Calculated properties

Compound, Case, Theory, Remark, "Initial mean ICOHP of intact Al–Al backbonds, surface Al later bonded to 1 added S [eV]", "Mean ICOHP per intact Al–Al back bond in the modified surface, surface Al carrying 1 added S [eV]"
"S-adsorbed Al(111) (θ = 3.6 S/nm², initially adsorbate-free surface)", 0.83 nm² cell, r2SCAN+rVV10, from a provisional projection, -1.97, -1.75